First-principles data

bare Ru(0001) slab, reaction RuCpEt(CO)2 → C9H9O2Ru* + H* (by C-H scission; RuCpEt(CO)2 = dicarbonyl(cyclopentadienyl)(ethyl)ruthenium) at a full inhibitor layer of aniline (bound by aniline → C6H6N* + ½ H2; 1.9 per nm²), supercell area of 1.57 nm² by rev-vdW-DF2//r2SCAN+rVV10 (remark: not checked against measurements; a higher saddle may lie on the way; an unconfirmed saddle) → transition-state energy (relative to the separated reactants) -1.02 eV, activation barrier (from the adsorbed state) 0.47 eV, shift of the transition-state energy by the inhibitor (inhibited less uninhibited surface, each at its best site) 1.50 eV
bare Cu(111) slab, reaction BuPO3H2 → O2P(OH)Bu* + H* (by O-H scission; BuPO3H2 = butylphosphonic acid), 1.48 nm² surface unit cell, gas-phase pressure of 10 Pa by transition-state theory on r2SCAN+rVV10 (remark: this method missed its lab check on sticking probabilities) → Arrhenius activation energy of the reaction from the adsorbed state (250 °C) 0.46 eV, log10 of the prefactor of the reaction from the adsorbed state in s⁻¹ (250 °C) 13.1, log10 of the rate constant of the reaction from the adsorbed state in s⁻¹ (250 °C) 8.7, log10 of the reverse rate constant in s⁻¹ (250 °C) 3.6, log10 of the reaction probability per collision (250 °C) 0.0
α-gallium(III) nitride, antimony atom occupying a nitrogen lattice site (Sb_N), total magnetization (μB): 1 for q = +1, 0 for q = 0 by DD-r2SCAN + one-dimensional multiphonon theory with HSE06 coupling (remark: from an extrapolated curve; such values missed their lab check badly, and real capture can be far faster) → direct multiphonon capture cross-section at 300 K (hole capture at charge 0) 8.1e-17 cm²
gas-phase reaction WO2Br → WOBr + O by a collision-limit estimate on r2SCAN-D4//PBE0-D3(BJ) with Lindemann falloff (remark: not checked against measurements) → log10 of an upper bound on the rate constant in s⁻¹ (300 °C, in 100 Pa of N2) -49.2
hydroxylated monoclinic ZrO₂(-111) surface (4.5 bridging OH/nm²), intact adsorbed SiMe3(NMe2), adsorbed at an areal density of 0.75/nm² by r2SCAN on r2SCAN+rVV10 geometries (remark: a bond of the surface opens) → shift of the vacuum level by the adsorbate (relative to the adsorbate-free surface) -0.35 eV
bilayer of a-Al₂O₃ on top of a-InGaZn₄O₇, added N atom (bonded to 3 Al at 1.85 to 1.91 Å and 1 Zn at 2.04 Å; 2.4 Å into the amorphous Al2O3 from the interface) at an O vacancy with 2 N in place of 2 O beside it (charge 0; 1.3 Å into the amorphous Al2O3 from the interface) in a stack by HSE06 ΔSCF (remark: atoms' shifts narrowly missed their lab check; one small model of the interface; includes a wider rearrangement of the stack; atoms move off their sites) → core-level N 1s binding energy (from the valence band maximum of amorphous InGaZn4O7, calibrated to one measured line) 393.04 eV
C15 Pd₂Ca (Fd-3m), cell and coordinates from the r²SCAN meta-GGA by LAK + Boltzmann transport with a constant mean free path (remark: the same calculation in r2SCAN missed its lab check) → apparent carrier density from the size of the mean Hall coefficient at 295 K 2.11 ×10²² cm⁻³, Hall mobility at 295 K per nm of mean free path 1.59 cm²/(V s)
ZrIrSi (Pnma), r2SCAN structure, axes b < a < c by r2SCAN + spin-orbit coupling → mean Fermi velocity 3.00 ×10⁵ m/s
4H-SiC (P63mc), C on Si's site next to interstitial H, on the hexagonal site of Si, net spin 0 μB at charge +1 and 1 μB at charge 0, in a metastable form at charge +1 by r2SCAN → mass-weighted displacement ΔQ between the charge states (+1/0) 0.57 amu^½ Å, largest displacement of an atom between the charge states (+1/0) 0.05 Å
LaF3(0001), reaction La(HCOO)2* + F* → La vacancy + LaF(HCOO)2(g) at a top La atom (originally bonded to 9 F), 1.33 nm² cell by r2SCAN+rVV10 (remark: not checked against measurements) → desorption energy of the etch product 6.19 eV
HfO2 (Pca21), F on O's site, on the O site with 3 Hf neighbours at a mean 2.10 Å, net spin 1 μB at charge 0 and 0 μB at charge -1, in a metastable form at charge 0 by DD-r2SCAN (remark: one charge is never the lowest (negative U); such values missed their lab check) → vertical photoionization energy (electron release from charge -1) 2.43 eV, vertical emission energy if radiative (hole capture at charge -1) 4.44 eV
surface reaction SiH(CH₃)₃_ads → SiH(CH₃)₂_ads + CH₃_ads over Ir(111) by rev-vdW-DF2 (remark: this method missed its lab check; it probably has a faster way to split) → activation barrier from the adsorbed reactant 0.99 eV, energy of the transition state relative to the gas-phase reactant 0.55 eV
initially clean Al(100) after adsorption of 12.6 Cl atoms per nm², cell area 1.27 nm² by rev-vdW-DF2//r2SCAN+rVV10 (remark: a rebuilt layer, which a real surface needn't reach; r2SCAN+rVV10 missed its lab check on level shifts) → work function 5.73 eV, change in work function from the unmodified surface 1.29 eV
a-Ga-Zn-O (Ga:Zn = 1:5) containing an H_i defect, average over samples by r2SCAN (remark: a learned potential made the glass; not checked against measurements; the RPA puts such levels lower in energy) → transition level below conduction band (+1/-1, between each charge's most stable site, counting only the hydride at -1) -0.76 eV
initially clean Mo(110) surface with H at a coverage of 3.6 × 10¹⁴ cm⁻², recoil ejection of Mo from the surface, kick along the outward normal to the Mo atom, which has 10 Mo-Mo and 1 Mo-H bonds to the surface and lies 1.07 Å below the highest atom, 0.84 nm² cell at 0 K, one trajectory after a recoil of 8.206 eV by r2SCAN molecular dynamics → force pulling the Mo back (at 134.99 fs) 0.94 eV/Å, force pulling the Mo back (at 172.39 fs) 0.48 eV/Å, force pulling the Mo back (at 216.39 fs) 0.24 eV/Å
gas-phase dissociation SiH3(dmae) → SiH3 + dmae, dmae: 2-dimethylaminoethoxo by r2SCAN-D4//ωB97X-D3(BJ) (remark: not checked against measurements) → bond dissociation energy at 0 K 4.18 eV